When In2Au2Sn (P-3m1) is calculated with GGA-PBEsol, the ρ × λ parallel to the c axis is 11.31 10⁻¹⁶ Ω m², the Poisson's ratio (Voigt–Reuss–Hill average) is 0.436, the polycrystalline longitudinal elastic wave velocity v_l is 2.787 km/s, the S-wave velocity of the polycrystalline material is 0.938 km/s and the Debye temperature derived from elastic moduli is 111.4 K.